the gas-phase dissociative ionization e⁻ + As(SiMe3)Cl2 → As(SiMe3)Cl⁺ (rearranged) + Cl + 2 e⁻ was studied in ωB97M-V//ωB97X-D3(BJ) (remark: not checked against measurements), where its 0 K thermochemical threshold energy equals 10.97 eV.
near-interfacial V_O in an amorphous Al2O3/InGa3Zn2O8 bilayer, both layers amorphous (2.0 Å into the amorphous Al2O3 from interface 1, total charge +1, reaction: H in the O vacancy → the vacancy + H on a nearby anion) was studied in HISS (remark: one path at one site in one model; the products have a lower arrangement; not checked against measurements), where its backward barrier equals 1.04 eV and its total-energy change from initial to final state equals 1.69 eV.